Simulation summary

gaseous ZrI3, name: zirconium triiodide; CCSD(T)//ωB97X-D3(BJ) (remark: not checked against measurements; probably a little low, as the bonds to iodine come out too short); vertical electron affinity: 1.39 eV
gaseous CoCp(CO), name: carbonyl(cyclopentadienyl)cobalt; B2GP-PLYP-D3(BJ)//ωB97X-D3(BJ) (remark: not checked against measurements; the double hybrid and the other functionals disagree; an electronic state is unsure); vertical electron affinity: -0.46 eV
gaseous IrO3, name: iridium trioxide; r2SCAN-D4//ωB97X-D3(BJ) (remark: not checked against measurements); vertical electron affinity: 2.77 eV; adiabatic electron affinity (EA_a): 3.06 eV
gaseous Ni(OH)(acac), name: (acetylacetonato)(hydroxo)nickel; ωB97M-V//ωB97X-D3(BJ) (remark: not checked against measurements; the double hybrid and the other functionals disagree); vertical electron affinity: 0.77 eV
gaseous AlI, name: aluminium monoiodide; B2GP-PLYP-D3(BJ)//ωB97X-D3(BJ) (remark: not checked against measurements); vertical electron affinity: 0.25 eV; adiabatic electron affinity (EA_a): 0.42 eV; vertical detachment energy (VDE) of the anion: 0.46 eV
gaseous GeBrI, name: bromoiodogermylene; ωB97M-V//ωB97X-D3(BJ) (remark: not checked against measurements; probably a little low, as the bonds to iodine come out too short); vertical electron affinity: 1.50 eV; vertical detachment energy (VDE) of the anion: 1.90 eV
gaseous TaI4, name: tantalum tetraiodide; B2GP-PLYP-D3(BJ)//ωB97X-D3(BJ) (remark: not checked against measurements; probably a little low, as the bonds to iodine come out too short); vertical electron affinity: 1.94 eV; vertical detachment energy (VDE) of the anion: 2.29 eV
gaseous OsO3, name: osmium trioxide; B2GP-PLYP-D3(BJ)//ωB97X-D3(BJ) (remark: not checked against measurements); vertical electron affinity: 1.77 eV; adiabatic electron affinity (EA_a): 2.19 eV; vertical detachment energy (VDE) of the anion: 2.29 eV
gaseous WCl5(NHMe2), name: pentachloro(dimethylamine)tungsten; ωB97M-V//ωB97X-D3(BJ) (remark: not checked against measurements); vertical electron affinity: 3.08 eV; adiabatic electron affinity (EA_a): 3.37 eV; vertical detachment energy (VDE) of the anion: 3.57 eV
gaseous IrOI, name: iodooxoiridium; PBE0-D3(BJ)//ωB97X-D3(BJ) (remark: not checked against measurements; a ground state's spin is unsure; probably a little low, as the bonds to iodine come out too short); vertical electron affinity: 2.48 eV; vertical detachment energy (VDE) of the anion: 2.73 eV
gaseous LaCp, name: (cyclopentadienyl)lanthanum; B2GP-PLYP-D3(BJ)//ωB97X-D3(BJ) (remark: not checked against measurements; a ground state's spin is unsure; spin-contaminated); vertical electron affinity: 0.52 eV; adiabatic electron affinity (EA_a): 0.55 eV
gaseous VO(OH)3, name: trihydroxooxovanadium; CCSD(T)//ωB97X-D3(BJ) (remark: not checked against measurements; a large triples correction); vertical electron affinity: 0.26 eV; adiabatic electron affinity (EA_a): 1.32 eV; vertical detachment energy (VDE) of the anion: 2.33 eV
gaseous OsI, name: osmium monoiodide; ωB97M-V//ωB97X-D3(BJ) (remark: not checked against measurements; includes a large, rough spin-orbit shift; not a one-electron transition, so may not be a spectrum's first strong band; probably a little low, as the bonds to iodine come out too short); vertical electron affinity: 1.57 eV; vertical detachment energy (VDE) of the anion: 1.89 eV
gaseous RuO, name: ruthenium monoxide; r2SCAN-D4//ωB97X-D3(BJ) (remark: not checked against measurements); vertical electron affinity: 1.25 eV; adiabatic electron affinity (EA_a): 1.26 eV; vertical detachment energy (VDE) of the anion: 1.26 eV
gaseous Mo(EtCp)(CO)2, name: dicarbonyl(ethylcyclopentadienyl)molybdenum; B2GP-PLYP-D3(BJ)//ωB97X-D3(BJ) (remark: not checked against measurements); vertical electron affinity: 1.61 eV; adiabatic electron affinity (EA_a): 1.86 eV
gaseous SiClI, name: chloroiodosilylene; r2SCAN-D4//ωB97X-D3(BJ) (remark: not checked against measurements); vertical electron affinity: 1.36 eV; adiabatic electron affinity (EA_a): 1.66 eV; vertical detachment energy (VDE) of the anion: 1.76 eV
gaseous CrOBr3, name: tribromooxochromium; B2GP-PLYP-D3(BJ)//ωB97X-D3(BJ) (remark: not checked against measurements; spin-contaminated); vertical electron affinity: 4.30 eV; adiabatic electron affinity (EA_a): 4.74 eV
gaseous MoCp2, name: bis(cyclopentadienyl)molybdenum; PBE0-D3(BJ)//ωB97X-D3(BJ) (remark: not checked against measurements; an electronic state is unsure); vertical electron affinity: 0.25 eV
gaseous MoO(NMe2), name: (dimethylamido)oxomolybdenum; B2GP-PLYP-D3(BJ)//ωB97X-D3(BJ) (remark: not checked against measurements; spin-contaminated); vertical electron affinity: 0.62 eV; adiabatic electron affinity (EA_a): 0.72 eV; vertical detachment energy (VDE) of the anion: 0.72 eV
gaseous GaFI2, name: fluorodiiodogallium; r2SCAN-D4//ωB97X-D3(BJ) (remark: not checked against measurements; probably a little low, as the bonds to iodine come out too short); vertical electron affinity: 0.87 eV; vertical detachment energy (VDE) of the anion: 3.08 eV
gaseous MoS3, name: molybdenum trisulfide; B2GP-PLYP-D3(BJ)//ωB97X-D3(BJ) (remark: not checked against measurements); vertical electron affinity: 2.81 eV
gaseous Ge(O)H2, name: dihydridooxogermanium; CCSD(T)//ωB97X-D3(BJ) (remark: not checked against measurements); vertical electron affinity: 0.42 eV; adiabatic electron affinity (EA_a): 0.98 eV; vertical detachment energy (VDE) of the anion: 1.72 eV
gaseous GeI2, name: diiodogermylene; ωB97M-V//ωB97X-D3(BJ) (remark: not checked against measurements; probably a little low, as the bonds to iodine come out too short); vertical electron affinity: 1.62 eV; vertical detachment energy (VDE) of the anion: 1.97 eV
gaseous Ru(O2CH), name: (formato)ruthenium; r2SCAN-D4//ωB97X-D3(BJ) (remark: not checked against measurements; not a one-electron transition, so may not be a spectrum's first strong band); vertical electron affinity: 1.13 eV; vertical detachment energy (VDE) of the anion: 1.51 eV
gaseous SiI2, name: diiodosilylene; B2GP-PLYP-D3(BJ)//ωB97X-D3(BJ) (remark: not checked against measurements); vertical electron affinity: 1.45 eV; adiabatic electron affinity (EA_a): 1.74 eV; vertical detachment energy (VDE) of the anion: 1.80 eV
gaseous HfI2, name: hafnium diiodide; r2SCAN-D4//ωB97X-D3(BJ) (remark: not checked against measurements; probably a little low, as the bonds to iodine come out too short); vertical electron affinity: 1.28 eV; vertical detachment energy (VDE) of the anion: 1.36 eV
gaseous W(CO)4(CNMe), name: tetracarbonyl(methyl isocyanide)tungsten; ωB97M-V//ωB97X-D3(BJ) (remark: not checked against measurements); vertical electron affinity: 1.29 eV; adiabatic electron affinity (EA_a): 1.59 eV; vertical detachment energy (VDE) of the anion: 2.09 eV
gaseous Ru(OH), name: hydroxoruthenium; ωB97M-V//ωB97X-D3(BJ) (remark: not checked against measurements; unsure, as CCSD(T) disagrees; not a one-electron transition, so may not be a spectrum's first strong band); vertical electron affinity: 0.72 eV
gaseous RuOI, name: iodooxoruthenium; PBE0-D3(BJ)//ωB97X-D3(BJ) (remark: not checked against measurements; a ground state's spin is unsure; probably a little low, as the bonds to iodine come out too short); vertical electron affinity: 2.04 eV
gaseous MoCl2I, name: dichloroiodomolybdenum; ωB97M-V//ωB97X-D3(BJ) (remark: not checked against measurements; probably a little low, as the bonds to iodine come out too short); vertical electron affinity: 2.07 eV; vertical detachment energy (VDE) of the anion: 3.23 eV
gaseous GaI, name: gallium monoiodide; ωB97M-V//ωB97X-D3(BJ) (remark: not checked against measurements; probably a little low, as the bonds to iodine come out too short); vertical electron affinity: 0.30 eV; vertical detachment energy (VDE) of the anion: 0.54 eV
gaseous SiHCl, name: chlorosilylene; r2SCAN-D4//ωB97X-D3(BJ) (remark: not checked against measurements); vertical electron affinity: 1.19 eV; vertical detachment energy (VDE) of the anion: 1.50 eV